{"formula": "HfO₆V₂", "sg": "Pbcn, No. 60", "xc": "r²SCAN+U", "calculated EP at the smallest direct gap [eV]": 0.00, "calculated optical absorption edge minus bandgap [eV]": 0.27, "birefringence at 589 nm": 0.450, "n(589 nm)": 2.49}